Simulation summary

VASP (PBE, initial state) gives the H2N–Si(O)(O)–NH–Si–OH dimer an O 1s CLS of -0.70 eV and a Si 2p core-level shift of the right atom of 0.50 eV. VASP (PBE, half hole) gives a +1.5%-strained surface of H3C–Si–O–Si–H dimers an O 1s CLS of -1.15 eV. VASP (PBE, half hole) gives the F–Si–NH–Si(O)–F surface dimer strained by −1% an O 1s CLS of -1.36 eV and a Si 2p CLS (left atom) of 1.70 eV. Quantum ESPRESSO (PBE, equivalent core) gives HO–Si(NH)–O–Si–Br dimers at +1.5% strain an O 1s CLS of 0.32 eV and a Si 2p core-level shift of the right atom of 1.50 eV. VASP (PBE, half hole) gives the HO–Si(O)–O–Si–CH3 dimer on a surface strained by +0.5% an O 1s CLS of 0.63 eV and a Si 2p core-level shift of the right atom of 1.14 eV. VASP (PBE, initial state) gives F–Si–O–Si–OCH3 dimers at +2% strain an O 1s CLS of -0.44 eV, a Si 2p CLS (left atom) of 1.10 eV and a Si 2p core-level shift of the right atom of 0.71 eV. VASP (PBE, half hole) predicts that the H3CO–Si(O)–CH2–Si–H dimer under +1.5% strain has an O 1s CLS of 0.12 eV and a Si 2p CLS (left atom) of 1.40 eV. r²SCAN ΔSCF with a full core hole gives a +2% strained surface of H3CO–Si–O–Si(CH2)–NH2 dimers an O 1s CLS of 0.15 eV and a Si 2p core-level shift of the right atom of 1.47 eV. Quantum ESPRESSO (PBE, equivalent core) predicts that the HO–Si–O–Si–CCH dimer under +1.5% strain has an O 1s CLS of -0.29 eV and a Si 2p core-level shift of the right atom of 1.53 eV. Quantum ESPRESSO (PBE, equivalent core) gives the NC–Si(NH)–O–Si–H surface dimer under +1.5% strain an O 1s CLS of -0.58 eV and a Si 2p core-level shift of the right atom of 1.13 eV. Quantum ESPRESSO (PBE, equivalent core) predicts that the Cl–Si–O–Si(O)–H dimer structure under −1.5% strain has an O 1s CLS of -0.36 eV and a Si 2p CLS (left atom) of 1.81 eV. Quantum ESPRESSO (PBE, equivalent core) gives the HO–Si(NH)–O–Si–CN dimer on a surface strained by +1.5% an O 1s CLS of -0.32 eV and a Si 2p core-level shift of the right atom of 1.62 eV. Quantum ESPRESSO (PBE, equivalent core) predicts that the HO–Si(O)–O–Si–PH2 dimer on a surface strained by +0.5% has an O 1s CLS of 0.03 eV and a Si 2p core-level shift of the right atom of 1.29 eV. VASP (PBE, half hole) gives H3CO–Si–O–Si(NH)–OCH3 dimers an O 1s CLS of 0.14 eV and a Si 2p core-level shift of the right atom of 1.78 eV. Quantum ESPRESSO (PBE, equivalent core) gives the H3CO–Si(NH)(O)–S–Si–H surface dimer under +1.5% strain an O 1s CLS of 0.44 eV and a Si 2p CLS (left atom) of 3.21 eV. r²SCAN ΔSCF with a full core hole gives the F–Si(O)(O)–O–Si(O)–CH3 dimer under +1% strain an O 1s CLS of 0.03 eV and a Si 2p core-level shift of the right atom of 1.75 eV. VASP (PBE, half hole) predicts that H3CO–Si(O)(O)–Si(NH)(O)–NH2 dimers at +1.5% strain has an O 1s CLS of 0.52 eV and a Si 2p CLS (left atom) of 2.97 eV. VASP (PBE, initial state) predicts that a surface with HO–Si(O)(O)–Si–F dimers under +0.5% strain has an O 1s CLS of -0.30 eV and a Si 2p core-level shift of the right atom of 0.62 eV. VASP (PBE, initial state) gives the H3C-Si-NH-Si-OCH3 dimer configuration (strain ε = +1%) an O 1s CLS of 0.06 eV and a Si 2p CLS (left atom) of 0.19 eV.